With B3LYP-D4/C-PCM, we obtain for the first intermediate in the aqueous cleavage of the B-N bond of B(NH2)2-NHB(NH2)2 (a cluster model of boron nitride) by OH⁻ (3 further explicit waters, etchant at 1 mol/L, associative path; at this point: adduct) a length of the B–N bond to the leaving group of 1.530 Å, a new B–O bond length of 1.515 Å and an angle subtended at the central atom by the added group and the leaving group of 107 °.